{"formula": "Ru", "sg": "P63/mmc", "case": "randomly distributed Ni_Ru substitutional defects, mean over directions with stationary atoms, 12.0 defects for every 100 sites of the host lattice", "xc": "LDA + Kubo-Greenwood on PBEsol geometries", "electrical resistivity in the T → 0 limit [μΩ cm]": 28.4, "ratio of residual resistivity ρ0 to defect content [μΩ cm per % of sites]": 2.4}
{"formula": "Mo", "sg": "Im-3m", "case": "randomly placed Zr atoms on Mo sites, 6.0 per 100 lattice sites, atoms at rest, averaged over directions", "xc": "r2SCAN + Kubo-Greenwood on PBEsol geometries", "electrical resistivity in the T → 0 limit [μΩ cm]": 6.4, "ratio of residual resistivity ρ0 to defect content [μΩ cm per % of sites]": 1.1}
{"formula": "TiSi2", "sg": "Fddd", "case": "randomly distributed Hf_Ti substitutional defects, c = 24.8/100 per lattice site, or 74% relative to Ti sites only, static ions, directional average", "xc": "r2SCAN + Kubo-Greenwood on PBEsol geometries", "remark": "over 15% unsure, as the sampled cells differ; the extrapolation to zero broadening is over 20% unsure; unreliable and perhaps mostly an artifact, as the method gives even the perfect crystal a sizable resistivity", "electrical resistivity in the T → 0 limit [μΩ cm]": 3.5, "ratio of residual resistivity ρ0 to defect content [μΩ cm per % of sites]": 0.14}
{"formula": "Al3Sc", "sg": "Pm-3m", "case": "randomly distributed Ni_Al substitutional defects, c = 2.9/100 per lattice site, or 4% relative to Al sites only, static ions, directional average", "xc": "PBEsol + Kubo-Greenwood", "electrical resistivity in the T → 0 limit [μΩ cm]": 25.9, "ratio of residual resistivity ρ0 to defect content [μΩ cm per % of sites]": 9.0}